{"compound": "D022-TiGa₃ (001)", "system": "outermost layer TiGa, subsurface 2 Ga and, on the other side, outermost layer 2 Ga, subsurface TiGa", "method": "r2SCAN", "average surface energy [J m⁻²]": 1.55, "mean direction-averaged surface stress (tensile positive) [N/m]": 1.4}
{"compound": "BiTaF8", "space_group": "P21/m", "method": "r2SCAN+rVV10", "E_exfol [meV/Å²]": 22.0, "exfoliation energy per atom [meV atom⁻¹]": 53, "ionization potential (IP) of the isolated layer [eV]": 9.34}
{"compound": "Cu₂HfSe₃", "space_group": "C2/m", "system": "interstitial H atom", "method": "HSE06", "(+/-) charge transition level above the VBM [eV]": 0.92, "(+/-) charge transition level below the CBM [eV]": 0.35}
{"compound": "NdBi₂O₄I", "space_group": "P4/mmm", "system": "Bi on the Nd site", "method": "HSE06", "remark": "further charges may be stable; 4f levels left out", "(2+/0) charge transition level above the VBM [eV]": 0.02, "(2+/0) charge transition level below the CBM [eV]": 2.02}
{"compound": "Hf3ZrS8", "space_group": "R-3m", "system": "interstitial Hf", "method": "r2SCAN+rVV10 with HSE06 band edges", "remark": "further charges may be stable", "unpaired-electron count n_unp at a net charge of +4": 0.00, "unpaired-electron count n_unp at a net charge of +3": 1, "unpaired-electron count n_unp at a net charge of +2": 2, "unpaired-electron count n_unp at a net charge of 0": 2, "unpaired-electron count n_unp at a net charge of -1": 1}
{"compound": "wurtzite GaN", "system": "interstitial N next to an interstitial H atom", "method": "HSE06", "complex binding energy for EF at the VBM (energy released on pairing) [eV]": -0.48, "complex binding energy for EF at midgap (energy released on pairing) [eV]": 1.40, "complex binding energy for EF at the CBM (energy released on pairing) [eV]": 1.94, "complex binding energy for neutral pair from neutral constituents (energy released on pairing) [eV]": 3.27}
{"compound": "Bi₂CoO₃(SO₄)", "space_group": "Pbcm", "system": "(010) surface plane, outermost layer BiO, subsurface 2 O", "method": "r2SCAN+U+rVV10", "μ_loc (topmost Co atoms) [μ_B]": 2.54}
{"compound": "zincblende CdTe", "system": "P substituting for Te next to As substituting for Te", "method": "r2SCAN", "metastable acceptor ionization energy (0/-) [eV]": 0.11, "metastable (-/2-) charge transition level above the VBM [eV]": 0.36}
{"compound": "Rh8Zn5B4", "space_group": "Cmmm", "system": "(010) surface, ending in half a plane of Zn over 2 Rh", "method": "r2SCAN", "mean in-plane tensile surface stress [N/m]": 1.7}
{"compound": "diamond cubic Si", "system": "substitutional P atom next to a substitutional Au atom", "method": "HSE06", "remark": "shallow levels aren't counted", "maximum stable charge [e]": 1, "minimum stable defect charge q [e]": -1}
{"compound": "SrCrP2O7", "space_group": "P21/c", "system": "(100) surface, ending in Sr over O", "method": "r2SCAN+U", "Δz of surface Sr (positive away from the slab center) [angstrom]": -0.34}
{"compound": "beta-TaON", "space_group": "P2₁/c", "system": "N on the O site", "method": "r2SCAN with HSE06 band edges", "remark": "further charges may be stable", "PL band width W(300 K) for electron capture by the 0 state [eV]": 0.48}
{"compound": "TiSnO₄", "space_group": "Cm", "system": "Sn vacancy, site 2a at 0.68 0 0.65", "method": "HSE06", "(+/0) charge transition level above the VBM [eV]": 1.31, "donor ionization energy (+/0) [eV]": 2.36, "acceptor ionization energy (0/-) [eV]": 1.31, "(0/-) charge transition level below the CBM [eV]": 2.36}
{"compound": "Ni0.25Fe0.75WO4", "space_group": "P2/c", "system": "random alloy", "method": "r2SCAN+U", "heat of formation [eV atom⁻¹]": -2.0}
{"compound": "Zn₂GeSiN₄", "space_group": "I4̄", "system": "interstitial H atom, in the growth that favours it most", "method": "r2SCAN with HSE06 band edges", "formation energy (EF = Eg/2) [eV]": 1.52}
{"compound": "CuGa2AsS2", "space_group": "I-4m2", "system": "C on As's site, in the growth that favours it most", "method": "r2SCAN with HSE06 band edges", "defect formation energy ΔHD,q (q = 0, EF = EV) [eV]": 1.66, "defect formation energy ΔHD,q (q = -1, EF = EV) [eV]": 1.74}
{"compound": "Mg₂Nb₂O₇ (010)", "space_group": "C2/m", "system": "outermost layer MgO₂, subsurface Nb₂O₃, from the bulk band edges", "method": "HSE06", "electron affinity [eV]": 3.2}
{"compound": "CaAs", "space_group": "P-62m", "system": "Ge on As's site, site 4h at 1/3 2/3 0.22, in the growth that favours it most", "method": "r2SCAN+rVV10 with HSE06 band edges", "remark": "further charges may be stable", "defect formation energy ΔHD,q (q = +2, EF = EV) [eV]": 1.72, "defect formation energy ΔHD,q (q = +1, EF = EV) [eV]": 1.23, "defect formation energy ΔHD,q (q = 0, EF = EV) [eV]": 1.29, "defect formation energy ΔHD,q (q = -1, EF = EV) [eV]": 1.68}
{"compound": "Ba₂BiSbO₆", "space_group": "R3̄", "system": "N substituting for O", "method": "DD-RSH-CAM", "(3+/2+) charge transition level above the VBM [eV]": 0.15, "(3+/2+) charge transition level below the CBM [eV]": 3.39, "acceptor ionization energy (0/-) [eV]": 1.02, "(0/-) charge transition level below the CBM [eV]": 2.52}
{"compound": "Ca2ScHfBi4", "space_group": "P2/m", "system": "(10-1) surface, ending in Bi over CaHf", "method": "r2SCAN+rVV10", "electron work function [eV]": 4.5}
{"compound": "Ba₂SrCaSe₄ (201̄)", "space_group": "P2/m", "system": "outermost layer a half-occupied layer of SrCa, subsurface Se", "method": "r2SCAN+rVV10", "specific surface energy [J m⁻²]": 0.8}
{"compound": "In₃AlSb₄", "space_group": "P4̄3m", "system": "Pr substituting for In, in the growth that favours it most", "method": "r2SCAN+rVV10 with HSE06 band edges", "defect formation energy ΔHD,q (q = +1, EF = EV) [eV]": 2.64, "defect formation energy ΔHD,q (q = 0, EF = EV) [eV]": 2.19, "defect formation energy ΔHD,q (q = -1, EF = EV) [eV]": 3.63}
{"compound": "GeAsTe₂ (001)", "space_group": "Pmmm", "system": "outermost layer GeTe, subsurface AsTe", "method": "r2SCAN+rVV10", "electron work function [eV]": 4.5}
{"compound": "CuNbO₃", "space_group": "C2/m", "system": "Nb vacancy, site 4h at 0 0.2 0.5", "method": "r2SCAN with HSE06 band edges", "(4-/5-) charge transition level above the VBM [eV]": 1.58, "(4-/5-) charge transition level below the CBM [eV]": 0.62}
{"compound": "Sr3Cu2O4I2", "space_group": "I4/mmm", "method": "r2SCAN+rVV10", "heat of formation [eV atom⁻¹]": -2.0}
{"compound": "FeAsS", "space_group": "P21/c", "system": "F on S's site", "method": "r2SCAN with HSE06 band edges", "unpaired-electron count n_unp at a net charge of +1": 0.00, "unpaired-electron count n_unp at a net charge of 0": 1}
{"compound": "CdZn₄Te₄Se (152)", "space_group": "Imm2", "system": "outermost layer CdSe, subsurface Zn₄Te₄, from the bulk band edges", "method": "r2SCAN+rVV10", "VBM depth below vacuum [eV]": 5.4}
{"compound": "HgIn₄As₄Se", "space_group": "R3m", "system": "interstitial H atom", "method": "r2SCAN+rVV10 with HSE06 band edges", "(+/0) charge transition level above the VBM [eV]": 0.30, "donor ionization energy (+/0) [eV]": 0.00}
{"compound": "Ag6SiO4(SeO4)", "space_group": "I41/amd", "system": "interstitial Ag, in equilibrium with the phases into which the crystal would decompose", "method": "r2SCAN with HSE06 band edges", "defect formation energy ΔHD,q (q = +1, EF = EV) [eV]": 0.89, "defect formation energy ΔHD,q (q = 0, EF = EV) [eV]": 1.54}
{"compound": "ZnₓCd₁₋ₓS (x = 0.891)", "space_group": "F4̄3m", "system": "random solid solution", "method": "r2SCAN", "mean first-shell distance R for Zn–S pairs [angstrom]": 2.34, "mean first-shell distance R for Cd–S pairs [angstrom]": 2.51}
{"compound": "rocksalt LaTe (111)", "space_group": "Fm3̄m", "system": "outermost layer La, subsurface Te", "method": "r2SCAN+rVV10", "electron work function [eV]": 3.3}
{"compound": "monoclinic HfO₂", "space_group": "P2₁/c", "system": "Ba substituting for Hf next to Ba substituting for Hf", "method": "HSE06", "remark": "the host may rearrange around Ba_Hf(0)", "complex binding energy for neutral pair from neutral constituents (energy released on pairing) [eV]": 1.97}